Simulation summary

PBEsol on HSE06 geometries predicts that the (Pt_Si–Naᵢ) defect complex in diamond cubic Si (Fd3̄m) (charge 0, spin 1/2, about C1 symmetry, nucleus: Si with 3 Si at 2.28 to 2.50 Å, 1 Pt at 2.37 Å and 1 Na at 2.56 Å, 2.37 Å from the atom with the most spin) (remark: the ground state is unsure; the isotropic part lacks core polarization) has a ²⁹Si Fermi contact term of -19.9 MHz and an axial component b of the ²⁹Si hyperfine tensor (A∥ = a + 2b) of -4.01 MHz.